Simulation summary

Within r2SCAN, VNbC (R3m) is found to have an enthalpy of formation of -0.47 eV atom⁻¹.
ZrAuCd2 (P4/mmm) was studied in PET-OMat-S (machine-learned potential), where its VRH shear modulus G equals 23.05 GPa, its Hill Young's modulus E_H equals 63.95 GPa, its elastic stiffness c11 equals 109.1 GPa, its elastic stiffness c12 equals 103.3 GPa, its elastic stiffness c13 equals 76.23 GPa and its elastic stiffness c33 equals 122.1 GPa.
Ca3MoO6 (R-3) was studied in LDA, where its calculated band gap equals 2.68 eV.
Within r2SCAN, ZrIr2Ga (P4/mmm) is found to have a mean atomic volume of 15.8 Å³ per atom.
CaLa2Ru (P4/mmm) was studied in LAK, where its mean atomic volume equals 34.3 Å³ per atom.
CdHg2ZnTe4 (P3m1) was studied in r2SCAN+SOC, where its enthalpy of formation equals -0.37 eV atom⁻¹.
ordered K1.5Rb0.5S (P-4m2) (external pressure of 0.5 GPa) was studied in WC, where its calculated band gap equals 2.21 eV.
CaMg3O2S2 (C2) was studied in r2SCAN, where its crystallographic density D_x equals 2.578 g/cm³, its avg. NN distance r_NN equals 2.122 Å, its a-axis lattice constant equals 9.526 Å, its lattice parameter b equals 5.744 Å, its cell length c equals 5.841 Å and its lattice parameter β (conventional cell) equals 122.6 °.
Within HSE12s, CaNiAgSi2 (I-4m2) is found to have a mean atomic volume of 17.1 Å³ per atom.
Within r2SCAN, MgCd4SSe4 (R3m) is found to have a crystallographic density D_x of 4.943 g/cm³, an avg. NN distance r_NN of 2.597 Å, an a-axis lattice constant of 4.275 Å, a cell length c of 52.34 Å and a mean bond length between the Cd site and its 4 nearest neighbours of 2.626 Å.
SrBeSbH (P3m1) (-1.5% uniaxial strain along [0001]) was studied in PET-MAD-S 1.6 (machine-learned potential) (remark: without LO-TO splitting), where its highest phonon wavenumber at q = 0 (without LO–TO splitting) equals 1542 cm⁻¹.
WTiSn2S8 (C2/m) was studied in HSE06, where its enthalpy of formation equals -0.62 eV atom⁻¹.
TaS2F (Imma) was studied in mBEEF, where its density of states within about 0.2 eV of the Fermi energy equals 0.134 states/eV per atom.
Within PBEsol, CrAg3Te4 (P-43m) is found to have an enthalpy of formation of 0.05 eV atom⁻¹.
BaRuCoAs2 (I-4m2) was studied in HSE06, where its enthalpy of formation equals -0.65 eV atom⁻¹.
Within PET-OMat-S (machine-learned potential), La3SbAs2 (Immm) is found to have a mean atomic volume of 31.5 Å³ per atom.
Within r2SCAN, Mn2CoSn (F-43m) (ε_biax = +2% in the (111) plane, all other strains zero) is found to have an avg. NN distance r_NN of 2.671 Å, a smallest first-neighbour distance of tin of 2.693 Å and a longest Sn–neighbour distance in the first coordination sphere of 2.732 Å.
L21 VNi2Al was studied in PBEsol, where its enthalpy of formation equals -0.40 eV atom⁻¹.
Within AM05, PtNi3O6 (R3) (ε_biax = +3% in the (0001) plane, all other strains zero) is found to have a calculated band gap of 0.17 eV.
Within LDA, CsAgAu2Se2 (C2/m) (remark: doubtful) is found to have a conduction-band effective mass of 0.37 m_e.
BaSr3Sb2O (I4mm) was studied in PBEsol, where its mean atomic volume equals 31.0 Å³ per atom.
Within HISS, La2PtCuC (P4/mmm) (on the lattice of La2CoCuC) is found to have a density of states within about 0.2 eV of the Fermi energy of 0.550 states/eV per atom.
AuAlSeS (P-1) was studied in r2SCAN, where its static relative permittivity equals 12.7.
Within r2SCAN+D3(BJ), Cd2OTe (I-42d) (remark: doubtful: the gap is so narrow that the bands may be crossed or inverted) is found to have a calculated band gap of 0.10 eV.